| formula | system | method | remark | thermodynamically stable charge state for all Fermi levels in the gap of amorphous In$_{2}$O$_{3}$ [e] |
|---|---|---|---|---|
| oxygen vacancy with incorporated hydrogen near the interface between amorphous HfO$_{2}$ and the amorphous In$_{2}$O$_{3}$ beneath it | 6.5 Å into the amorphous In2O3 from interface 1 | HISS | one site in one model; shallow levels aren't counted; the passivant doesn't stay bonded at the defect; a nearby site is lower; a lower state of another sort isn't counted; its depth differs with its charge | 3 |